crystal & symmetry & case & method & remark & net magnetic moment of the simulation cell (spin only) [μB] & largest atomic spin magnetic moment [μB] \\
\hline
Cd5Zn3S6Te2 & #160 & neutral missing S atom (VS) (site 5 of 6), calculated in a cell of 48 atoms & GGA-PBEsol & doubtful & 0.222 & 0.016 \\